Calculated properties

Ti (space group P63/mmc), vacancy-trapped fluorine, F at a site neighboring 5 Ti
functional: r2SCAN
closest F-Ti contact: 2.12 Å
F–vacancy distance (vacancy on the nearest ideal Ti site): 1.98 Å

polar o-HfO2 co-doped on the cation sublattice with Sc (9.38%) and P (9.38%), cell and ions relaxed to zero stress, single Hf26Sc3P3O64 SQS cell
functional: r2SCAN
remark: not checked against measurements
lattice parameter a: 5.292 Å
lattice parameter b: 5.018 Å
cell parameter c: 5.072 Å

reaction Ir(CH2CHCHCH2)(Cp)* → Ir(CH2CHCCH2)(Cp)* + H* on Ir(111)
functional: harmonic transition-state theory on RPBE//rev-vdW-DF2
log10 of the site-normalized backward rate constant in s⁻¹ at unit coverages, 300 °C: -9.1
log10 of the probability of reaction per surface impingement from the gas at 300 °C: -10.1

Pbcn HfO2 with 6.25% W on the cation sublattice and 3.12% of the cation sites left vacant for charge compensation, cell and ions relaxed to zero stress, single Hf29W2O64 SQS cell
functional: r2SCAN+rVV10
remark: not checked against measurements
energy difference from the polar Pca2_1 phase, E − E(Pca2_1): 44.4 meV per formula unit

cyclo[CH(SiCl)CHCHCHCH]* -> (Cp)* + SiCl* on Co/Si-terminated CoSi2(110)
functional: rev-vdW-DF2
dTS(Si-C), breaking bond: 2.66 Å
imaginary frequency of the transition state (magnitude, rigid slab): 119 cm⁻¹
net QTAIM charge on the adsorbate in the transition state: -0.49 e
ZPE difference between transition state and initial state: -0.05 eV

HCOOH* → COOH* + H* on Mo(110) precovered with 5.3 Cl/nm², periodic surface cell of 1.12 square nanometres
functional: harmonic transition-state theory on optB88-vdW//rev-vdW-DF2
remark: the same calculation in rev-vdW-DF2 missed its lab check on clean surfaces' barriers; the layer rearranges into a higher form than its reference, and a lower one may exist; the barrier may be too high, as the path starts above the reactants' lowest state
log10 of the forward rate constant in s⁻¹ at 200 °C: 9.5
log10 of the forward rate constant in s⁻¹ at 300 °C: 10.2
log10 of the forward rate constant in s⁻¹ at 400 °C: 10.6

non-crystalline InGaZnO4, In atom (bonded to 5 O; 2.56 Å from the defect) at interstitial H (charge -1; as H on metal; nearest metals Zn at 1.7 Å, Zn at 1.7 Å, In at 2.6 Å, Ga at 3.3 Å and Zn at 3.3 Å)
functional: r2SCAN
remark: not checked against measurements; a learned potential made the glass; usually not the lowest form at this charge; without the cell's charged background, about 0.2 eV higher per unit of positive charge; with the core hole its sign may differ
In 1s BE shift (initial state only) vs. mean In BE of the defect-free film: 0.35 eV
initial-state In 1s core-level shift (CLS) from the same atom's binding energy in the pristine structure: -0.04 eV

SiO2 layer on Si(110), Si dangling bond (backed by three Si, a centre of the Pb family) near the interface, 0.7 Å into the Si from interface 2, total charge 0, reaction: Si• + H2O → Si-OH + H
functional: RPBE
remark: one path at one site in one model; the bonds that change differ from those named; the released atom ends up bonded, not free; the products have a lower arrangement; not checked against measurements
relative energy of the final state (zero: separated neutral dangling bond and H2O gas molecule): 1.21 eV

the aqueous reaction CH6O6Si4 (SMILES C[Si]12O[SiH]3O[SiH](O[SiH](O3)O1)O2) + HF → CH7FO6Si4 (SMILES C[Si]1(F)O[SiH]2O[SiH](O)O[SiH](O2)O1), undissociated molecules at 1 mol/L in pure water, no explicit solvent
functional: DLPNO-CCSD(T)/CBS//B3LYP-D4 plus ωB97M-V/SMD solvation
remark: checked against only a few measurements; the continuum hydrates HF too weakly
ΔG at 25 °C: -77.0 kJ mol⁻¹

bcc Mo(110) / P63/mmc Al3Ir(11-20) junction, bottom-to-top order, commensurate at 9:1 surface unit cells, ≤2.8% strain, close-packed directions aligned
functional: r2SCAN + Landauer transport
remark: this method missed its lab check on sharp joins of pure metals; an idealized interface
RA: 6.51 fΩ m²
R̄ (incident from bottom Mo): 90.7 %
mean reflection probability, electrons incident from upper Al3Ir: 57.6 %
G/A (Landauer): 0.1139 ×10¹⁵ S/m²

ethylenediamine-assisted hydrolysis of the Ge–Si bond in GeH2(SiH3)-SiH3 (SiGe cluster model) in aqueous solution, 3 extra explicit H2O, [etchant] = 1 M, direct route, no adduct
functional: ωB97M-V/SMD//B3LYP-D4
remark: this method missed its lab check
electronic energy of the entrance-channel complex relative to the separated-reactant asymptote: -28.6 kJ mol⁻¹
electronic energy ΔE of the intermediate (scissile bond broken, incoming group attached to the center) with respect to the free reactants: 79.5 kJ mol⁻¹
electronic energy of TS2 (H transfer) relative to the separated reactants: 101.5 kJ mol⁻¹
electronic energy of the product complex relative to the isolated reactants: -12.3 kJ mol⁻¹

gas-phase ligand exchange Ti(N(CH3)2)4 + SiH2Cl2 → Ti(N(CH3)2)3Cl + SiH2ClN(CH3)2
functional: PW6B95-D3(BJ)//ωB97X-D3(BJ)
remark: not checked against measurements
enthalpy change from reactants to products at 298 K: -88.6 kJ mol⁻¹

amorphous Si3N4, surface groups: 4.3 NH2/nm² + 4.3 NH/nm², reaction [C8H17O3P]H* + RuO4 → [C8H17O3P]ORuO2(OH)* at a full inhibitor layer of octylphosphonic acid (bound by OctPO3H2 + NH2* → PC8H18O3* + NH3; 4.3 per nm²), 1.16 nm² periodic slab model
functional: r2SCAN+rVV10
remark: one patch of a glass that a learned potential made; the slab has a lower form
Bader partial charge on the reacting C atom in the transition-state structure: -0.07 e
Bader partial charge on the reacting H atom in the transition-state structure: 0.40 e

GeCl4 adsorbed on the amorphous Al2O3 surface carrying 7.2 OH per square nanometre, coverage 0.90 × 10¹⁴ cm⁻², molecular state
functional: r2SCAN+rVV10
remark: one small patch, and a learned potential made the glass; the surface is metastable, as it has a lower form; a bond of the surface opens
E_def(surface): 0.38 eV
E(adsorbate in adsorbed geometry) − E(relaxed free adsorbate): 1.23 eV
interaction energy of the deformed adsorbate and surface: -2.53 eV
nonlocal dispersion component of E_ads: -0.49 eV
ΔZPE of adsorption: 0.02 eV
highest-frequency harmonic mode of the adsorbate: 425 cm⁻¹

amorphous SiO2 with 4.1 OH per nm², carrying the product of O-H* + Mo(PhEt)2 → O-Mo(PhEt)(PhEt·H)*, reaction Mo(PhEt)(PhEt·H)* + H2 → MoH(PhEt)* + PhEt·H2, A = 1.45 nm², P = 10 Pa
functional: transition-state theory on ωB97M-V//r2SCAN+rVV10
remark: not checked against measurements; one patch of a glass that a learned potential made; the precursor's own reaction is doubtful; the slab has a lower form; with estimated vibrations
Arrhenius activation energy for desorption of the gaseous product at 250 °C: 1.07 eV
lg(k_des/s⁻¹) for gaseous product desorption, T = 250 °C: 8.2

H-passivated Si(100)-2×1 with each dimer atom bonded to one H, reaction Si-H* + HfCp(NMe2)3 → Si-Hf(C5H5)(NMe2)2* + HNMe2 (HfCp(NMe2)3 = (cyclopentadienyl)tris(dimethylamido)hafnium), 1.18 nm² periodic slab model
functional: ωB97M-V//r2SCAN+rVV10
remark: r2SCAN+rVV10 missed its lab check on barriers
activation barrier relative to the adsorbed state: 0.78 eV
apparent barrier (transition state vs. separated reactants): -0.03 eV

TiI4 over Ru(0001) partly covered by a (2×2) O adlayer of one-quarter monolayer in hcp threefold hollows, coverage 0.99 × 10¹⁴ cm⁻², molecular state
functional: rev-vdW-DF2
remark: not checked against measurements; partly dissociated, with a bond stretched by over 18%; at best metastable, as a reacted form is lower in r2SCAN+rVV10; a bond of the surface opens
adsorption energy (negative if bound): -4.34 eV

gas-phase ion-pair formation e⁻ + InMe2(OMe) → InMe2⁺ + OCH3⁻ + e⁻
functional: CCSD(T)//ωB97X-D3(BJ)
remark: not checked against measurements
thermochemical threshold Eth(0 K): 7.79 eV

gaseous TeOF4, name: tetrafluorooxotellurium
functional: ωB97X-D3(BJ)
charge on the Te atom from Hirshfeld population analysis (HPA): 0.97 e
charge on the O atom from Hirshfeld population analysis (HPA): -0.33 e
minimum Hirshfeld charge on a single F atom: -0.18 e
most positive Hirshfeld charge on a single F atom: -0.14 e

the aqueous equilibrium [Pd(NH2OH)(H2O)3]²⁺ ⇌ [Pd(NH2OH)(OH)(H2O)2]⁺ + H⁺, ligand, in any protonation state: hydroxylamine
functional: LC-ωPBE-D3(BJ)/SMD//B3LYP-D4 with no outer waters and a literature proton hydration energy
remark: the same calculation in ωB97M-V/SMD missed its lab check; the method's mean absolute error on like measurements is 4.1 log units
acidity constant pK_a at 25 °C: -0.4

4H-SiC (space group P63mc), Al migration by the interstitial mechanism, path: the lowest for long-range travel within one plane, charge +3
functional: HSE06
remark: not checked against measurements
lowest principal value of the migration dipole tensor, P_saddle − ⟨P_ground⟩ with the ground state averaged over its orientations (positive when it dilates the lattice): -6.6 eV
intermediate principal value of the saddle-point elastic dipole tensor relative to the orientation-averaged ground state (positive = expansive): 0.4 eV
highest principal value of the activation elastic dipole tensor (saddle point minus orientation-averaged ground state, positive for expansion): 12.2 eV

HfIr3 (space group Pm-3m)
functional: RPBE
remark: not checked against measurements
G/A (ballistic) across (001): 0.927 ×10¹⁵ S/m²
G/A (ballistic) across (110): 0.897 ×10¹⁵ S/m²
G/A (ballistic) across (111): 0.904 ×10¹⁵ S/m²
mean ballistic G/A, averaged over all planes: 0.910 ×10¹⁵ S/m²

Si dangling-bond defect of the Si_2O≡Si type near the interface of HfO2 on Si(001), 0.4 Å into the Si from interface 1, the upper (001) face of Si against HfO2, total charge 0, reaction: Si• + H2O → Si-OH + H
functional: r2SCAN+rVV10
remark: one path at one site in one model; the released atom ends up bonded, not free; not checked against measurements
initial-state energy relative to the isolated neutral dangling bond and gas-phase H2O: -0.60 eV
transition-state energy, ETS, with the bare neutral dangling bond and H2O in the gas phase as the energy zero: 0.70 eV
relative energy of the final state (zero: separated neutral dangling bond and H2O gas molecule): -0.92 eV

Ti(cyclo[CCHCHCHCH])(CH3)2Cp adsorbed on Si-terminated C54-TiSi2(111)
functional: r2SCAN+rVV10//rev-vdW-DF2
remark: the same calculation in rev-vdW-DF2 missed its lab check
reaction energy of formation from solid titanium, gaseous CH4 and gaseous H2: 12.04 eV

zinc blende AsGa, Sn_As, charge state -1
functional: r2SCAN
remark: such values missed their lab check, which had only other elements; one k-point can split like atoms by about 0.3 eV
initial-state Ga 2p BE shift vs. the perfect crystal (avg. of 4 atoms, 2.5 Å from defect center): -0.76 eV

SiCl3CH3(ads) → CH3(ads) + SiCl3(ads) on Si-terminated t-MoSi2(112)
functional: optB88-vdW//rev-vdW-DF2
remark: the same calculation in rev-vdW-DF2 missed its lab check; a lower path, on which other bonds change too, may exist
activation energy (Ea) relative to the adsorbed reactant state: 1.71 eV
ETS − E(gas-phase reactant): 1.16 eV

uncovered (111) face of copper, surface Cu atom (bonded to 9 Cu, and to I of the adsorbate; level with the adsorbate-free surface's top heavy atom; one of 9 alike) beside reacted SiI4 (split into ISi (on Cu) and 3 × I (on Cu)), coverage = 1.14/nm2
functional: r2SCAN ΔSCF on r2SCAN+rVV10 geometries
remark: its lab check passed, but had no case like this; other products may be lower
Cu 2p3/2 core-level binding energy (CLBE, Fermi-level reference, aligned to one measured peak): 932.69 eV
Cu 2p3/2 binding energy shift relative to the substrate peak: -0.11 eV
initial-state contribution to the Cu 2p3/2 core-level shift relative to the substrate peak: -0.26 eV
core-hole screening contribution to the Cu 2p3/2 BE shift relative to the substrate signal: 0.15 eV

In-Ga-Zn oxide (amorphous, 4:2:3 metal atomic ratio), O atom (bonded to 2 In and 1 Ga; 3.31 Å from the defect) at an O vacancy holding one H (charge +1; as H on metal; the missing O was bonded to 2 In and 2 Ga; nearest metals Ga at 1.8 Å, Ga at 2.1 Å, In at 2.5 Å, In at 2.5 Å and Zn at 3.2 Å)
functional: LAK on r2SCAN geometries
remark: such values missed their lab check; a learned potential made the glass
¹⁷O NMR quadrupolar coupling parameter C_Q: 4.72 MHz

Ag (space group Fm-3m), Ni on Ag's site next to a vacancy of Ag, in the lowest form on its migration path
functional: r2SCAN
remark: a rival form or path lies close; the same calculation in PBEsol missed its lab check
V_rel: -12.8 Å^3

gaseous ScMe3, name: trimethylscandium
functional: ωB97M-V without VV10//ωB97X-D3(BJ)
μ_tot: 0.47 D

amorphous In-Ga-Zn oxide (In:Ga:Zn = 4:1:1), Zn atom (bonded to 5 O at 1.97 to 2.28 Å), defect-free, quenched sample 3
functional: r2SCAN with semicore states
remark: such values missed their lab check; a learned potential made the glass
⁶⁷Zn quadrupolar coupling constant C_Q: 33.4 MHz

transition state of the gas-phase oxidative addition Ru(Me-amd)2(CO) + HCl → RuH(Me-amd)2Cl(CO), singlet path, step 1 of 2; Me-amd: N,N'-dimethylacetamidinate
functional: ωB97X-D3(BJ)
imaginary frequency magnitude: 473 cm⁻¹
Σq_Hirshfeld (atoms of reactant 1): -0.11 e